Computed values

* ScPt2Zn [I-4m2], (100) surface, 5.7 Å film: WC vacuum work function 4.42 eV
* intermetallic Hf5In3 [#65], neutral In-site vacancy (VIn) (next to 10 Hf and 2 In), 32-atom cell, Hf-rich: HSE (remark: doubtful: it includes the strain energy of another functional's geometry) energy of formation 2.88 eV
* iron oxide Fe5O8, (110) surface slab, about 10 Å thick: GGA-PBEsol lattice constant a 4.678 Å, b 5.731 Å, mean NN distance 1.855 Å, thickness between the outermost atoms 8.557 Å
* palladium zinc antimonide Pd8Zn2Sb [#12], (110) facet, 7.7 Å film: r2SCAN+SOC calculated E_gap 0.00 eV
* intermetallic Cu7In6(10-11) [#166], 8.9 Å film: AM05 average DOS within approximately ±0.2 eV of the Fermi level 0.298 states/eV per atom
* Sr2Hf3S8 [C2/m], O substituting for S (site 2 of 3), 1 in 16: HSE lattice constant a 14.14 Å, b 7.453 Å, lattice constant c 6.476 Å, ⟨d_NN⟩ (dopant site, 2-fold coordination) 1.997 Å, ΔV_atom/V_atom -2.249 %
* ordered Sc1.5In0.5HfN3 [#6], neutral Hf-site vacancy (VHf) (site 2 of 2), 24-atom cell: r²SCAN average DOS within approximately ±0.4 eV of the Fermi level 0.002 states/eV per atom
* intermetallic Ta2Ni3PdAu2 [#21]: r²SCAN transverse wave speed c_T in a polycrystalline solid 1.990 km s⁻¹, Debye temperature from elastic wave velocities 275.3 K
* zirconium silicide Zr5Si3 [#162], Al-on-Si substitution (AlSi), 1 in 18: MS-B86bl average DOS within approximately ±0.4 eV of the Fermi level 0.504 states/eV per atom
* rock-salt strontium polonide(001), 13.5 Å film: r2SCAN+SOC electron affinity χ 2.46 eV
* intermetallic CaAu2GaAl [#129], neutral Au-site vacancy (VAu) (4-fold site), 30-atom cell, from the pure elements: rMS-RPBEl (remark: doubtful: it includes the strain energy of another functional's geometry) energy of formation 1.21 eV
* intermetallic Ti2Pd2Sn [#166]: GGA-PBEsol lowest optical phonon frequency at Γ (imaginary shown as negative) 95.60 cm-1
* lanthanum yttrium bismuth telluride LaYBiTe [#160], (11-20) facet, 4.5 Å film: HSE (remark: doubtful: it includes the strain energy of another functional's geometry) surface energy γ 0.74 J/m2
* intermetallic YRhGa(010) [#62], 8.5 Å film: SG4 (remark: doubtful: it includes the strain energy of another functional's geometry) surface energy γ 1.58 J/m2
* niobium nickel indium carbide Nb4NiInC2 [#187], (11-20) facet, 6.2 Å film: GGA-PBEsol vacuum work function 3.64 eV
* scandium oxychloride, nanosheet: DFT-LDA electron affinity χ 4.38 eV